FeLaO6SnSr [#7]; r2SCAN+U; K0: 168 GPa